First-principles data

orthorhombic SrGe₂, La-for-Sr substitution (9-fold site), sublattice concentration 1/8; r²SCAN+D3(BJ)-ATM+SOC (remark: doubtful); substitution energy: -0.1 eV
SrLaAuIn (#216), Ca-for-La substitution, sublattice concentration 1/8; HSE06; substitution energy: 0.4 eV
Ti₆O₇ (#12), N-for-O substitution (site 3 of 4), sublattice concentration 1/14; HSE06 (remark: doubtful: the cell isn't fully relaxed); substitution energy: 2.9 eV
NbRuCu (#107), Ti-for-Nb substitution, sublattice concentration 1/9; HSE06; substitution energy: -0.9 eV
Ag₂HgGeTe₄ (#82), Cd-for-Ag substitution (site 1 of 2), sublattice concentration 1/8; r²SCAN+rVV10; substitution energy: -0.3 eV
Ge₂Si₃C₃ (#6), B-for-Ge substitution (site 2 of 2), sublattice concentration 1/8; r²SCAN+SOC (remark: doubtful: it includes the strain energy of another functional's geometry); substitution energy: -0.8 eV
orthorhombic YTiO₃, Cl-for-O substitution (5-fold site), sublattice concentration 1/24; PBEsol; substitution energy: 4.8 eV
chalcopyrite CuGaTe₂ (#122), Se-for-Cu substitution, sublattice concentration 1/16; LDA (remark: doubtful: it includes the strain energy of another functional's geometry); substitution energy: 2.0 eV
FeAl3Si2 (Pbcn), Sb substituting for Si, 1 in 8; HSE06; substitution energy: 0.7 eV
TaFeB (#157), P-for-B substitution (6-fold site), sublattice concentration 1/9; MACE-MPA-0 (machine-learned potential); substitution energy: -0.3 eV
TlSnGaF6 (P3), Sb substituting for Sn, 1 in 6; HSE06 (remark: doubtful: it includes the strain energy of another functional's geometry); substitution energy: 3.4 eV
InAl₃P₂Sb₂ (#35), Ge-for-Sb substitution, sublattice concentration 1/8; LDA (remark: doubtful: it includes the strain energy of another functional's geometry); substitution energy: 0.7 eV
SbSI (C2/m), N substituting for S, 1 in 12; rVV10; substitution energy: 2.6 eV
InGa3N4 (Pmm2), P substituting for N (next to 2 Ga and 2 In), 1 in 16; MACE-MPA-0 (machine-learned potential); substitution energy: 1.5 eV
B2 NiAl (#221), Mg-for-Ni substitution, sublattice concentration 1/16; HSE06; substitution energy: 2.1 eV
B20 NiSi, Bi-for-Si substitution, sublattice concentration 1/16; HSE06; substitution energy: 3.0 eV